DFT results

NbAlC (P4/nmm) was studied in r2SCAN, where its formation energy equals -0.32 eV atom⁻¹.